First-principles data

| crystal | space group | method | result |
|---|---|---|---|
| hexagonal intermetallic HfZrRe$_4$ | P6$_3$mc | DFT (r2SCAN) | density 16.33 g/cc; average nearest-neighbor distance 2.736 Å; lattice parameter along the a axis 5.258 Å; length of lattice vector c 8.618 Å; mean separation ⟨d⟩ between hafnium and its 16 closest neighbors 3.116 Å; mean separation ⟨d⟩ between zirconium and its 16 closest neighbors 3.117 Å |
| monoclinic Al$_{10}$AsP$_7$Sb$_2$ | Pm | DFT (PBEsol) | density 3.798 g/cc; average nearest-neighbor distance 2.519 Å; lattice parameter along the a axis 6.264 Å; lattice parameter b 3.609 Å; length of lattice vector c 15.71 Å; ∠(a, c) of the conventional cell 97.52 ° |
| hexagonal gold indium antimonide Au$_6$InSb | P$\bar{6}$m2 | DFT (PBEsol) | density 15.98 g/cc; average nearest-neighbor distance 2.922 Å; lattice parameter along the a axis 6.004 Å; length of lattice vector c 4.722 Å; mean separation ⟨d⟩ between gold and its 12 closest neighbors 2.963 Å |
| monoclinic ZnCd$_2$MgTeS$_3$ | Cm | hybrid DFT (HSE06) | density 4.372 g/cc; average nearest-neighbor distance 2.472 Å; lattice parameter along the a axis 8.374 Å; lattice parameter b 8.284 Å; length of lattice vector c 5.895 Å; ∠(a, c) of the conventional cell 90.40 ° |
| monoclinic Ag$_2$SeS$_3$Ta$_2$O$_{14}$ | Pm | HSE06+D3 | density 5.153 g/cc; average nearest-neighbor distance 1.703 Å; lattice parameter along the a axis 6.762 Å; lattice parameter b 7.170 Å; length of lattice vector c 6.855 Å; ∠(a, c) of the conventional cell 108.7 ° |
| cubic potassium sodium niobium oxide K$_3$NaNb$_4$O$_{12}$ | Im$\bar{3}$m | hybrid DFT (HSE06) | density 4.678 g/cc; average nearest-neighbor distance 2.148 Å; lattice parameter along the a axis 7.935 Å; mean separation ⟨d⟩ between potassium and its 12 closest neighbors 2.810 Å; mean separation ⟨d⟩ between sodium and its 12 closest neighbors 2.793 Å |
| monoclinic Zn$_3$MgHg$_2$SSe$_5$ | Cm | hybrid DFT (HSE06) | density 5.789 g/cc; average nearest-neighbor distance 2.481 Å; lattice parameter along the a axis 13.71 Å; lattice parameter b 4.130 Å; length of lattice vector c 11.75 Å; ∠(a, c) of the conventional cell 115.3 ° |
| hexagonal intermetallic TaCoAl | P$\bar{6}$2m | DFT (r2SCAN) | density 10.54 g/cc; average nearest-neighbor distance 2.483 Å; lattice parameter along the a axis 6.678 Å; length of lattice vector c 3.267 Å; mean separation ⟨d⟩ between tantalum and its 13 closest neighbors 2.825 Å |
| Pb4 S1 Se2 Te1 | No. 11 | hybrid DFT (HSE06) | density 7.975 g/cc; average nearest-neighbor distance 3.061 Å; lattice parameter along the a axis 7.591 Å; lattice parameter b 4.386 Å; length of lattice vector c 14.55 Å; ∠(a, c) of the conventional cell 99.93 ° |
| orthorhombic intermetallic CoNiIn$_6$ | Pmn2$_1$ | DFT (r2SCAN) | density 8.043 g/cc; average nearest-neighbor distance 2.599 Å; lattice parameter along the a axis 7.187 Å; lattice parameter b 6.808 Å; length of lattice vector c 6.806 Å; mean separation ⟨d⟩ between cobalt and its 9 closest neighbors 2.684 Å |
| GaBP2 | Cmmm | DFT (r2SCAN) | density 3.574 g/cc; average nearest-neighbor distance 2.080 Å; lattice parameter along the a axis 8.438 Å; lattice parameter b 9.034 Å; length of lattice vector c 3.474 Å; mean separation ⟨d⟩ between gallium and its 4 closest neighbors 2.332 Å |
| Li2AgAsSe2S2 | Fmm2 | DFT (PBEsol) | density 3.986 g/cc; average nearest-neighbor distance 2.323 Å; lattice parameter along the a axis 7.950 Å; lattice parameter b 8.177 Å; mean separation ⟨d⟩ between sulfur and its 4 closest neighbors 2.369 Å; mean separation ⟨d⟩ between selenium and its 4 closest neighbors 2.491 Å |
| rhombohedral intermetallic Au$_6$InBi$_5$ | R32 | DFT (r2SCAN) | density 12.87 g/cc; average nearest-neighbor distance 2.862 Å; lattice parameter along the a axis 7.902 Å; length of lattice vector c 16.75 Å; mean separation ⟨d⟩ between bismuth and its 6 closest neighbors 2.999 Å; mean separation ⟨d⟩ between indium and its 6 closest neighbors 2.898 Å |
| orthorhombic intermetallic Mg$_3$TaTi$_2$Os$_6$ | Cmmm | DFT (r2SCAN) | density 13.72 g/cc; average nearest-neighbor distance 2.661 Å; lattice parameter along the a axis 4.403 Å; lattice parameter b 13.21 Å; length of lattice vector c 6.205 Å; mean separation ⟨d⟩ between tantalum and its 8 closest neighbors 2.666 Å |
| orthorhombic CdPb$_4$Te$_3$S$_2$ | Imm2 | hybrid DFT (HSE06) | density 7.633 g/cc; average nearest-neighbor distance 2.996 Å; lattice parameter along the a axis 4.369 Å; lattice parameter b 6.239 Å; length of lattice vector c 22.16 Å; mean separation ⟨d⟩ between tellurium and its 6 closest neighbors 3.184 Å |
| SrSnCdSb2 | Cmc21 | DFT (r2SCAN) | density 5.978 g/cc; average nearest-neighbor distance 3.032 Å; lattice parameter along the a axis 4.853 Å; lattice parameter b 17.75 Å; length of lattice vector c 7.251 Å; mean separation ⟨d⟩ between cadmium and its 4 closest neighbors 2.945 Å |